Computed values

a film of Pm-3m TmTl(110) on Fm-3m InTe(110) was studied in r2SCAN+rVV10, where its interfacial work of separation equals 1.47 J m-2, its shortest nearest-neighbour distance across the interface equals 2.93 Å and its contact potential difference Φ(TmTl) − Φ(InTe) equals -0.641 eV.

I-42m Cu2CdSnTe4(101) on P42/nmc ZrO2(101) was studied in r2SCAN+rVV10, where its interfacial work of separation equals 0.661 J m-2, its shortest nearest-neighbour distance across the interface equals 1.97 Å and its interface dipole equals 0.940 eV.

a film of P-1 In4Sn3O12(001) on P4/nmm NaMgAs(001) was studied in r2SCAN+rVV10, where its interfacial work of separation equals 1.15 J m-2, its shortest nearest-neighbour distance across the interface equals 2.13 Å and its interface dipole equals 1.99 eV.

R-3m RbDyS2(11-20) on Pm-3m SrTiO3(100) was studied in r2SCAN+rVV10, where its interfacial work of separation equals 0.976 J m-2, its shortest nearest-neighbour distance across the interface equals 2.25 Å and its interface dipole equals -0.361 eV.

a bilayer of TiVSe4 was studied in r2SCAN+rVV10 (remark: this method failed a lab check: work of separation), where its work of adhesion equals 0.346 J m-2.

a film of P-62m Pd2Si(0001) on P63/mmc AlTi4N3(0001) was studied in r2SCAN+rVV10, where its interfacial work of separation equals 4.63 J m-2, its shortest nearest-neighbour distance across the interface equals 2.57 Å and its contact potential difference Φ(Pd2Si) − Φ(AlTi4N3) equals -0.202 eV.

a film of Fm-3m TiN(100) on Fm-3m NaBr(100) was studied in r2SCAN+rVV10 (remark: this method failed a lab check: work of separation), where its interfacial work of separation equals 0.360 J m-2.

Within r2SCAN+rVV10, R-3m Bi2Se3(0001) on P4/nmm PrOBr(001) is found to have an interfacial work of separation of 0.200 J m-2, a shortest nearest-neighbour distance across the interface of 3.52 Å and an interface dipole of 0.0345 eV.

a film of Im-3m W(110) on R-3m Bi4Se3(0001) was studied in r2SCAN+rVV10, where its interfacial work of separation equals 2.07 J m-2, its shortest nearest-neighbour distance across the interface equals 2.51 Å and its contact potential difference Φ(W) − Φ(Bi4Se3) equals 0.113 eV.

Within r2SCAN+rVV10, a film of Pnma Cr3C2(001) on P4/mbm Ta3B2(111) is found to have an interfacial work of separation of 5.22 J m-2, a shortest nearest-neighbour distance across the interface of 2.14 Å and a contact potential difference Φ(Cr3C2) − Φ(Ta3B2) of 0.339 eV.

Within r2SCAN+rVV10, Sn(100) on TaN-ended Ta2N(−12−11) (ε-Fe2N structure) is found to have an interfacial work of separation of 2.33 J m-2, a contact angle (CA) of 0 ° and a film–substrate separation of 2.34 Å.

Within r2SCAN+rVV10, a film of Pa-3 SrN2O6(110) on F-43m YPtSb(110) is found to have an interfacial work of separation of 0.946 J m-2, a shortest nearest-neighbour distance across the interface of 2.09 Å and an interface dipole of 0.171 eV.

Within r2SCAN+rVV10, a film of P4/nmm PrOCl(001) on P4mm BaTiO3(100) is found to have an interfacial work of separation of 0.664 J m-2, a shortest nearest-neighbour distance across the interface of 2.63 Å and an interface dipole of -0.861 eV.

Within r2SCAN+rVV10, P4/mbm Nb3Si2(100) on R-3c Ba3W2O9(11-23) (remark: this method failed a lab check: work of separation) is found to have an interfacial work of separation of 1.85 J m-2.

a film of Pa-3 RuTe2(110) on P21/m ZrSe3(001) was studied in r2SCAN+rVV10, where its interfacial work of separation equals 0.347 J m-2, its shortest nearest-neighbour distance across the interface equals 2.94 Å and its interface dipole equals -0.531 eV.

Within r2SCAN+rVV10, P21/c LaTaO4(100) on F-43m GaP(110) is found to have an interfacial work of separation of 1.06 J m-2, a shortest nearest-neighbour distance across the interface of 1.98 Å and an interface dipole of -2.40 eV.